First-principles data

Sr2HfTiO6 (P4/mmm), -1% uniaxial strain along [100] by DFT (PBEsol) => me* 0.64 mₑ
tetragonal BaTiO3, at 7.5 GPa by DFT (PBE) => me* 0.59 mₑ [measured: BaTiO3 (P4mm): electron mass = 6.5 m_e (n-type)]
vacancy-ordered double perovskite K2TiCl6 by DFT (PBEsol) (remark: doubtful) => me* 2.07 mₑ
Ta2O5 (Pmmn), +1.5% uniaxial strain along [001] by GLLB-SC => me* 0.61 mₑ
WMoTe4, 2D sheet, +2% biaxial strain in its plane by DFT (PBEsol) => me* 0.37 mₑ
LiAlO2 (P41212) by r2SCAN meta-GGA => me* 0.48 mₑ
Zn3S2Se (Cm), -2.4% uniaxial strain along [100] by DFT (PBEsol) => me* 0.15 mₑ
AuAlCl4 (C2/m) by PBE+D3(BJ) => me* 0.49 mₑ
ZrSnS4 (Pc) by r2SCAN meta-GGA => me* 0.64 mₑ
BeCdSeS (Pmm2) by BLYP => me* 0.18 mₑ
InGa2N3 (R3) by PBE+D3(BJ) => me* 0.10 mₑ
Ba2ZrTiO6 (P4/mmm), +0.75% shear strain between [001] and [100] by DFT (PBE) => me* 0.58 mₑ
Ba2ZrSnO6 (P4/mmm) by DFT (PBE) => me* 0.38 mₑ
Sr2YInSe5 (Cmc21) by r2SCAN meta-GGA => me* 0.25 mₑ
PbGePAs (R3m) by DFT-LDA => me* 0.31 mₑ
TiSiC2 (P63mc) by DFT (PBE) => me* 0.38 mₑ
Sc4YAlN6 (C2/m) by r2SCAN meta-GGA => me* 0.29 mₑ
BiSbS3 (C2), +2% biaxial strain in the (001) plane by DFT (PBEsol) => me* 0.34 mₑ
ScGaInAlO6 (Cm) by TASK => me* 0.42 mₑ
MgZnO2 (P3m1) by DFT (PBEsol) => me* 0.25 mₑ
Hg2Mg2SeSTe2 (Pmm2) by PW91 => me* 0.08 mₑ
TiPtS4 (P2/m) by PBE+D3(BJ) (remark: doubtful: the gap is so narrow that the bands may be inverted) => me* 0.41 mₑ
anti-CdCl2-type Cs2O, at 2 GPa by DFT (PBEsol) => me* 0.33 mₑ
NaBiO2 (R-3m), +4.5% biaxial strain in the (10-10) plane, other dimensions held by DFT (PBE) => me* 0.36 mₑ
MgZn3S2Se2 (P3m1), at 8 GPa by GLLB-SC => me* 0.21 mₑ
NaI (Fm-3m), +0.5% biaxial strain in the (111) plane by AM05 => me* 0.27 mₑ
AlSiGeTaO8 (I-4m2) by r2SCAN meta-GGA => me* 1.10 mₑ
AlGaZnO4 (R3m), +1.5% uniaxial strain along [11-20] by DFT (PBE) => me* 0.25 mₑ
Mo2S3Se (P-3m1), +4.5% shear strain between [1-100] and [11-20] by DFT-LDA (remark: doubtful) => me* 0.68 mₑ
YGaO3 (R-3c), on the lattice of YAlO3 by DFT (PBE) => me* 0.59 mₑ
Zn3GaAlO6 (R3m), -3% uniaxial strain along [0001] by DFT (PBE) => me* 0.24 mₑ
Li6SbBi (R-3m) by RPBE => me* 0.34 mₑ